{"formula": "NbW2C2N", "sg": "P3m1, No. 156", "xc": "PET-OMat-S (machine-learned potential)", "lowest optical-branch frequency at the BZ center (negative for an imaginary mode) [cm⁻¹]": 136.4}
{"formula": "InCl3", "case": "sheet", "xc": "PET-OMAD-S (machine-learned potential)", "lowest optical-branch frequency at the BZ center (negative for an imaginary mode) [cm⁻¹]": 64.93}
{"formula": "Na4AgInH8", "sg": "Cmmm, No. 65", "xc": "PET-OMAD-S (machine-learned potential)", "lowest optical-branch frequency at the BZ center (negative for an imaginary mode) [cm⁻¹]": -455.9}
{"formula": "ordered Cd0.25Zn0.75O", "sg": "Amm2, No. 38", "xc": "MACE-MPA-0 (machine-learned potential)", "lowest optical-branch frequency at the BZ center (negative for an imaginary mode) [cm⁻¹]": 60.55}
{"formula": "ordered PtPdGe0.5Si0.5", "sg": "Pmmm, No. 47", "xc": "SevenNet-l3i5 (machine-learned potential)", "lowest optical-branch frequency at the BZ center (negative for an imaginary mode) [cm⁻¹]": 68.92}
{"formula": "L10 NiZn", "case": "+1% equibiaxial strain in (001)", "xc": "DFT (PBE)", "lowest optical-branch frequency at the BZ center (negative for an imaginary mode) [cm⁻¹]": 208.9}
{"formula": "RuCoSi4", "sg": "P4/mmm, No. 123", "xc": "SevenNet-0 (machine-learned potential)", "lowest optical-branch frequency at the BZ center (negative for an imaginary mode) [cm⁻¹]": 98.77}
{"formula": "ordered Sc0.25In0.25Al0.5N", "sg": "P2/m, No. 10", "xc": "DFT (PBEsol)", "lowest optical-branch frequency at the BZ center (negative for an imaginary mode) [cm⁻¹]": 151.9, "⟨ε_∞⟩": 7.635}